{"compound": "monoclinic Fe1 Li4 O6 Sb1", "space_group": "C2, No. 5", "system": "T/K = 300", "method": "r2SCAN+U", "lattice contribution to the thermal conductivity parallel to a [W m⁻¹ K⁻¹]": 3.1, "b-direction phonon thermal conductivity k_ph [W m⁻¹ K⁻¹]": 2.9, "κ_lat (c axis) [W m⁻¹ K⁻¹]": 2.4}
{"compound": "orthorhombic Al1 Ca3 N3", "space_group": "Cmce, No. 64", "system": "T/K = 600", "method": "r2SCAN", "lattice thermal conductivity (k_L) [W m⁻¹ K⁻¹]": 2.5, "isotopically pure lattice thermal conductivity [W m⁻¹ K⁻¹]": 2.5, "polycrystalline lattice thermal conductivity (100 nm grain size) [W m⁻¹ K⁻¹]": 2.2, "lattice thermal diffusivity (D_lat) [mm²/s]": 0.93, "constant-volume heat capacity [MJ/(m³ K)]": 2.73, "mode-heat-capacity-weighted average anharmonic linewidth as a percentage of frequency": 5.5}
{"compound": "orthorhombic calcium zinc oxysulfide (CaZnOS)", "space_group": "Pnma, No. 62", "system": "T/K = 300", "method": "r2SCAN", "lattice contribution to the thermal conductivity parallel to a [W m⁻¹ K⁻¹]": 7.4, "b-direction phonon thermal conductivity k_ph [W m⁻¹ K⁻¹]": 8.8, "κ_lat (c axis) [W m⁻¹ K⁻¹]": 6.1}
{"compound": "triclinic Gd2 O9 W2", "space_group": "P-1, No. 2", "system": "T/K = 600", "method": "r2SCAN", "lattice thermal conductivity (k_L) [W m⁻¹ K⁻¹]": 1.6, "isotopically pure lattice thermal conductivity [W m⁻¹ K⁻¹]": 1.6, "polycrystalline lattice thermal conductivity (100 nm grain size) [W m⁻¹ K⁻¹]": 1.5, "lattice thermal diffusivity (D_lat) [mm²/s]": 0.53, "constant-volume heat capacity [MJ/(m³ K)]": 3.01, "mode-heat-capacity-weighted average anharmonic linewidth as a percentage of frequency": 5.8}